Sn4Ge7Pb (P3m1) / PET-OMat-S (machine-learned potential) / lowest zone-center optical phonon frequency (negative if imaginary): 23.63 cm^-1
ordered Sn0.5Ge2.5N4 (F-43m), +1.6% biaxial strain in the (001) plane / DFT (r2SCAN) / mass per unit volume: 6.619 g/cm3 / mean nearest-neighbour distance: 1.961 Å / smallest first-neighbour distance of tin: 2.030 Å / longest Sn bond length in the first coordination shell: 2.030 Å / out-of-plane strain ε_⊥ for the (001) orientation: -1.557 %
Nb3Sc2Zn (P4/mmm) / PET-OMat-S (machine-learned potential) / V/N: 19.1 Å³ per atom
MnGa (P213), at 15 GPa / PBEsol+SOC / magnetization M: 1.04 μ_B/atom